DFT results

Task: estimate the r2SCAN+rVV10 result for YScC in P21/m (remark: metallic, and in good metals electrons carry most of the heat).
Answer: B/G 2.06, longitudinal speed of sound 5.44 km/s, transverse acoustic velocity 2.96 km/s, average speed of sound 3.30 km/s, Debye temp. 359 K and minimum phonon thermal conductivity 0.85 W/m-K